Task: estimate the r2SCAN result for Cu3IrCa2Ge4 (P-4m2).
Answer: CIELAB lightness L* 81, CIE 1976 a* coordinate 2, CIELAB b* (+ yellow, − blue) 19 and C* value in CIELAB color space 19

Q: What does r2SCAN give for Sn12Pt4La (Im-3)?
A: The CIELAB lightness L* is 81, the CIE 1976 a* coordinate is -3, the CIELAB b* (+ yellow, − blue) is -2 and the C* value in CIELAB color space is 4.